Q: What does r2SCAN give for hexagonal CaNi2(10-10) surface [P6_3/mmc, No. 194] (8.6 Å thick film)?
A: The surface energy is 1.1 J/m^2.